Calculated properties

compound	symmetry	case	method	volume [Å³/atom]
SrMoPO2	P4/mmm	at 8 GPa	MS-B86bl	15.1